According to HSEsol, InN6Sc5 (Cmmm) has a calculated band gap of 1.34 eV.
At the DFT (PBE) level, N3Sc2Y (P21/m) (remark: doubtful: the gap is so narrow that the bands may be crossed or inverted) shows a calculated band gap of 0.05 eV.
At the HSE06@PBE level, NaLiMg2F6 (Amm2) (+2% biaxial strain in the (100) plane, other dimensions held) shows a calculated band gap of 9.15 eV.
According to hybrid DFT (HSE06), Ba2O6SnTi (Pmm2) has a calculated band gap of 3.64 eV.
According to DFT (PBE), HfZrO4 (P-4m2) (+3% uniaxial strain along [110]) has a calculated band gap of 3.98 eV.
According to DFT (r2SCAN), O4TeZr (Cmmm) has a calculated band gap of 1.41 eV.
At the hybrid DFT (HSE06) level, AsNaSeTe (P3m1) (on the lattice of NaSbSeTe) shows a calculated band gap of 0.71 eV.
At the PBE+D3(BJ) level, sulphotsumoite (Bi3STe2) (-2.4% biaxial strain in the (0001) plane) (remark: doubtful: the gap is so narrow that the bands may be crossed or inverted) shows a calculated band gap of 0.06 eV.
At the DFT (PBEsol) level, LaAlO3 (Pm-3m) (on the lattice of LaMnO3) shows a calculated band gap of 3.23 eV. As measured, unstrained LaAlO3 (perovskite, R-3c) has a band gap of 5.6 eV.
According to HSE06@PBE, Al2SeS (P-6m2) has a calculated band gap of 1.94 eV.
At the DFT (PBEsol) level, HfMo2ScW2 (Imm2) shows a calculated band gap of 0.00 eV.
According to DFT (PBEsol), Ag3InNi2 (P-6m2) (-1% biaxial strain in the (0001) plane) has a calculated band gap of 0.00 eV.